{"formula": "MgCdHg2Se4", "sg": "R3m, No. 160", "xc": "hybrid DFT (HSE06)", "cell volume per atom [A^3/atom]": 28.6}
{"formula": "AlPTe2Se2", "sg": "P1, No. 1", "xc": "AM05", "cell volume per atom [A^3/atom]": 29.8}
{"formula": "Rb2PbCl4", "sg": "C2/m, No. 12", "xc": "BEEF-vdW", "cell volume per atom [A^3/atom]": 34.9}
{"formula": "Co2NiPt3", "sg": "P3m1, No. 156", "xc": "DFT (PBEsol)", "cell volume per atom [A^3/atom]": 13.1}